Calculated properties

We ran HISS on a pair made of a vanadium atom occupying a Si lattice site and the H interstitial in 4H-silicon carbide (at the k site of Si, total magnetic moment 1 μ_B for q = -1 and 2 μ_B for q = -2) (remark: such values missed their lab check) and found that its FWHM at 0 K of the luminescence from electron capture by a centre of charge -1 is 0.45 eV and its full width at half maximum of the emission band at 0 K for hole capture at charge -2 is 0.45 eV.